triclinic Ta<sub>3</sub>NbAs<sub>4</sub>P<sub>4</sub> in P1, #1
functional: hybrid DFT (HSE06)
energy of mixing from NbAsP and TaAsP in the C2/m structure: -0.485 meV/atom